Calculated properties

Nb5TiC3N3 [Cm], O_C defect (site 2 of 3), 11.1% O; DFT (PBE); length of lattice vector a 13.67 Å; b 3.138 Å; unit-cell parameter c 6.273 Å; doped-site bond distance d_avg, averaged over the 6 nearest neighbours 2.364 Å; per-atom volume change ΔV/V_0 0.062 %
ordered GeS0.5Se0.5 [P2_1/m], nanosheet, 4 layers; DFT-LDA (remark: doubtful); electron effective mass m* 0.40 mₑ
Al3InN4 [Pm-3m]; rVV10 (remark: doubtful: it includes the strain energy of another functional's geometry); excess enthalpy over a mechanical mixture of Fm-3m AlN and Fm-3m InN 263.0 meV atom⁻¹
ordered Si0.5Ge0.5 [R-3m], P_Ge defect (next to 4 Ge), 1 in 16; MS2 (remark: doubtful: it includes the strain energy of another functional's geometry); ΔE_sub 0.54 eV